Computed values

When Zr2CAs (P6_3/mmc, no. 194) (same cell size and shape as Ti2CAs) is calculated with r²SCAN, the density of states within about 0.2 eV of the Fermi energy is 0.507 states/eV per atom.
When NbWSiC3 (P3m1) (-0.8% biaxial strain in the (10-10) plane) is calculated with GGA-PBEsol (remark: without LO-TO splitting), the top zone-centre optical mode is 756 cm^-1.
When linzhiite (FeSi2) (biaxially strained by -1.6% in the (001) plane) is calculated with HSE06, the density of states within about 0.2 eV of the Fermi energy is 0.287 states/eV per atom, the average vF is 3.184 10⁵ m/s, the strain energy is 9.213 meV atom⁻¹ and the average of the two in-plane principal stresses (tension taken as positive) is -8.037 GPa.
We ran HISS on Cd2SeS (P3m1, no. 156) (periodic 3/3 multilayer) and found that its calculated bandgap is 2.01 eV.
We ran r²SCAN on ZrZn2Si (P4/mmm, no. 123) (same cell size and shape as TiZn2Si) and found that its ρλ perpendicular to the c-axis is 12.37 10⁻¹⁶ Ω m² and its bulk resistivity × MFP, c direction is 17.96 10⁻¹⁶ Ω m².
When LuIn2GaO6 (P-6m2) is calculated with GGA-PBEsol (remark: doubtful), the reciprocal of the direction-averaged inverse hole effective mass is 1.770 m₀.
We ran HSE06 on Zr3PtCu2Al3 (P-62m, no. 189) and found that its K0 is 140 GPa.
We ran MACE-MPA-0 (machine-learned potential) on AlGa3NAs3 (Pm, no. 6) and found that its frequency of the lowest Γ-point optical mode (negative values denote imaginary frequencies) is 66.26 cm^-1.
When 4H-Ag (P6_3/mmc, no. 194) (uniaxial strain ε = +1.2% along [11-20]) is calculated with WC, the density of states within about 0.2 eV of the Fermi energy is 0.280 states/eV per atom and the average vF is 13.40 10⁵ m/s.
We ran optB86b-vdW on HfNbC (Pmn2_1, no. 31) and found that its density of states within about 0.2 eV of the Fermi energy is 0.414 states/eV per atom.
When AlIn2GaPSb3 (Pm, no. 6) is calculated with rev-vdW-DF2 (remark: doubtful: it includes the strain energy of another functional's geometry), the ΔH_mix relative to In3GaPSb3 (Amm2) and Al3GaPSb3 (Amm2) is 14.77 meV atom⁻¹.
We ran r²SCAN on MgScSi2 (P4/mmm, no. 123) (same cell size and shape as MgScGe2) (remark: doubtful) and found that its average vF is 6.373 10⁵ m/s.
We ran PET-OMAD-S (machine-learned potential) on AgGaCl3Br (P1) and found that its E_f is -0.90 eV per atom.
We ran WC on BeZnTe2 (Pmn2_1, no. 31) (+2.4% strain along the [001] axis, no transverse cell relaxation) and found that its calculated bandgap is 1.89 eV.
We ran vdW-DF3-opt2 on Ta4CoSi (I422, no. 97) and found that its density of states within about 0.4 eV of the Fermi energy is 0.840 states/eV per atom.
We ran r2SCAN+D3(BJ) on YHf2TaO8 (I-4m2, no. 119) (remark: without LO-TO splitting) and found that its top zone-centre optical mode is 911 cm^-1.